compound & space group & method & remark & result \\
\hline
PbTi$_{3}$H$_{3}$ & Pm$\bar{3}$n, cubic & DFT (r2SCAN) & - & E$_{f}$ -0.42 eV atom⁻¹ \\
CaRhF7 & P-1 & DFT (r2SCAN) & the magnetic order is undecided & max. atomic moment 0.95 μ_B; net magnetization 0.19 T; energy of the lowest non-ferromagnetic order relative to the ferromagnetic state 0.0 meV per magnetic atom \\